Calculated properties

* K₃CdH₅ (potassium cadmium hydride) (I4/mcm, #140): r2SCAN E_f -0.25 eV atom⁻¹
* Mn₃Pd₅Sn₂ intermetallic (R3̄m, #166): r2SCAN E_f -0.52 eV atom⁻¹
* ZrFe (Pm-3m): r2SCAN E_f -0.03 eV atom⁻¹
* CaV₄O₁₀ (calcium vanadium oxide) (Pmm2, #25): r²SCAN+U E_f -2.56 eV atom⁻¹
* CsCmO₃ (Pm3̄m, #221): r2SCAN E_f -2.19 eV atom⁻¹
* Ca₂RhPtP₂ (calcium rhodium platinum phosphide) (Pmc2₁, #26): r2SCAN E_f -1.19 eV atom⁻¹
* KBiMn₂Cl₈ (potassium bismuth manganese chloride) (P1̄, #2): r²SCAN+U+rVV10 E_f -1.52 eV atom⁻¹
* ordered Ba₀.₇₅Ca₀.₂₅Te (P2/c, #13): r²SCAN+rVV10 E_f -2.04 eV atom⁻¹
* La2AgZn3Sn4 (P-4m2): r2SCAN E_f -0.45 eV atom⁻¹
* Zr₆FeAl₂ intermetallic (P6̄2m, #189): r2SCAN E_f -0.27 eV atom⁻¹
* BiGeSc₄Se₂ (P2/m, #10): r2SCAN E_f -1.35 eV atom⁻¹
* Br₃Cl₂Fr₆ (C2/m, #12): r²SCAN+rVV10 E_f -1.84 eV atom⁻¹
* Cs₃AlTe₃ (cesium aluminum telluride) (P2₁/c, #14): r²SCAN+rVV10 E_f -1.18 eV atom⁻¹
* V₈Mo₄Cr intermetallic (C2/m, #12): r2SCAN E_f -0.07 eV atom⁻¹
* K₂CrS₄ (potassium chromium sulfide) (Pnma, #62): r²SCAN+rVV10 E_f -0.98 eV atom⁻¹
* C₁₁H₂₀AuClN₂ (C2/c, #15): r²SCAN+rVV10 E_f -0.16 eV atom⁻¹